Ta2RuCo3Ni2 (space group Cmmm)
functional: r²SCAN
longitudinal sound velocity vl (polycrystalline): 5.643 km s⁻¹
speed of sound (shear waves, polycrystal): 3.141 km s⁻¹
Debye temperature derived from elastic moduli: 449.2 K